First-principles data

Compound; System; Method; Remark; Result
a-SiO2 with OH coverage of 4.1 nm⁻²; "F atom (in a molecule with no bond to the surface; bonded to C; one of 6 alike) of intact adsorbed hexafluoroacetylacetone (enol), adsorbed at a surface density of 0.69 × 10¹⁴ per cm²"; PBEsol ΔSCF on r2SCAN+rVV10 geometries; "its lab check passed, but had no case like this; one small patch, and a learned potential made the glass; the surface is metastable, as it has a lower form"; F 1s core-level binding energy (CLBE, from the surface's pre-adsorption vacuum level, aligned to one measured peak) 693.88 eV
a-Al2O3 with OH coverage of 7.2 nm⁻²; "F atom (in a molecule with no bond to the surface; bonded to S; F-S 1.55 Å; one of 2 alike) of intact adsorbed SF4, adsorbed at a surface density of 0.90 × 10¹⁴ per cm²"; HSE06 ΔSCF on r2SCAN+rVV10 geometries; "its lab check passed, but had no case like this; one small patch, and a learned potential made the glass; the surface is metastable, as it has a lower form; partly dissociated, with a bond stretched by over 18%; at best metastable, as a reacted form is lower; less sure, as electrons probably drifted into a level that the hole pulls down"; F 1s core-level binding energy (CLBE, from the surface's pre-adsorption vacuum level, aligned to one measured peak) 694.81 eV
fluorinated wurtzite ZnO(10-10), with 11.9 F per nm²; "surface F atom (bonded to 2 Zn; level with the surface's top heavy atom; one of 4 alike)"; HSE06 ΔSCF on r2SCAN+rVV10 geometries; "its lab check passed, but had no case like this; the surface is metastable, as it has a lower form"; F 1s ionization potential (IP, relative to vacuum, aligned to one experimental line) 690.69 eV
hydroxylated monoclinic HfO2(-111) surface (2.3 terminal OH/nm², 2.3 bridging OH/nm²); "F atom (in ClF, which has no bond to the surface; bonded to Cl; accepting an H bond from O) of reacted ClF3 (split into ClF2 (on Hf) and F (on Hf)), adsorbed at a surface density of 0.76 × 10¹⁴ per cm²"; r2SCAN ΔSCF on r2SCAN+rVV10 geometries; "its lab check passed, but had no case like this; other products may be lower; less sure, as electrons probably drifted into a level that the hole pulls down"; F 1s core-level binding energy (CLBE, from the surface's pre-adsorption vacuum level, aligned to one measured peak) 690.32 eV
Ru(0001) with one fcc-bound H atom per top-layer Ru atom; "F atom (in HF, which has no bond to the surface; bonded to H; donating an H bond to F) of reacted F2 (split into HF (with H from the slab, with no bond to the surface) and F (on Ru)), adsorbed at a surface density of 0.99 × 10¹⁴ per cm²"; PBEsol ΔSCF on r2SCAN+rVV10 geometries; "its lab check passed, but had no case like this; other products may be lower"; Fermi-referenced F 1s XPS binding energy calibrated to a single measured peak 685.29 eV
bare (100)-oriented silicon surface with asymmetric dimers in a primitive (2×2) pattern; "F atom (bonded to C; one of 6 alike) of intact adsorbed hexafluoroacetylacetone (enol), adsorbed at a surface density of 0.85 × 10¹⁴ per cm²"; PBEsol ΔSCF on r2SCAN+rVV10 geometries; its lab check passed, but had no case like this; F 1s core-level binding energy (CLBE, from the surface's pre-adsorption vacuum level, aligned to one measured peak) 693.00 eV
clean Mo(110); "F atom (bonded to C; one of 3 alike) of intact adsorbed hexafluorobutadiene, adsorbed at a surface density of 0.89 × 10¹⁴ per cm²"; RPBE ΔSCF on r2SCAN+rVV10 geometries; "its lab check passed, but had no case like this; at best metastable, as a reacted form is lower"; Fermi-referenced F 1s XPS binding energy calibrated to a single measured peak 685.98 eV
β-Si3N4(0001) with 6.0 NH2 and 6.0 NH per nm²; "F atom (bonded to Si of the surface; accepting an H bond from N) of reacted F2 (split into FH2N (with NH2 from the slab, with no bond to the surface) and F (on Si)), coverage 0.67 per nm²"; HSE06 ΔSCF on r2SCAN+rVV10 geometries; "its lab check passed, but had no case like this; other products may be lower"; F 1s core-level binding energy (CLBE, from the surface's pre-adsorption vacuum level, aligned to one measured peak) 689.82 eV
bare RuAl(110); "F atom (bonded to Al and Ru of the surface; one of 3 alike) of reacted hexafluorobutadiene (split into 3 × F (on Al and Ru) and C4F3 (on Al and Ru)), coverage 1.00 per nm²"; PBEsol ΔSCF on r2SCAN+rVV10 geometries; "its lab check passed, but had no case like this; other products may be lower"; Fermi-referenced F 1s XPS binding energy calibrated to a single measured peak 684.26 eV
bare NiSi(010), in the setting Pnma, whose b is the shortest axis; "F atom (in F5Mo; bonded to Mo; one of 2 alike) of reacted MoF6 (split into F4Mo (on Ni and Si) and 2 × F (on Si)), coverage 0.89 per nm²"; r2SCAN ΔSCF on r2SCAN+rVV10 geometries; "its lab check passed, but had no case like this; the thin slab distorts; the surface is metastable, as it has a lower form; other products may be lower"; Fermi-referenced F 1s XPS binding energy calibrated to a single measured peak 683.54 eV
bare TiN(100) surface; "F atom (in C4F5; bonded to C, and to Ti of the surface) of reacted hexafluorobutadiene (split into C4F5 (on Ti) and F (on Ti)), adsorbed at a surface density of 0.86 × 10¹⁴ per cm²"; r2SCAN ΔSCF on r2SCAN+rVV10 geometries; "its lab check passed, but had no case like this; other products may be lower"; Fermi-referenced F 1s XPS binding energy calibrated to a single measured peak 687.57 eV
bare amorphous InGaZnO4 substrate; F atom (bonded to 2 Zn of the surface) of reacted ClF3 (split into ClF2 (on In and O) and F (on Zn)), adsorbed at a surface density of 0.86 × 10¹⁴ per cm²; HSE06 ΔSCF on r2SCAN+rVV10 geometries; "its lab check passed, but had no case like this; one small patch, and a learned potential made the glass; other products may be lower"; F 1s core-level binding energy (CLBE, from the surface's pre-adsorption vacuum level, aligned to one measured peak) 689.76 eV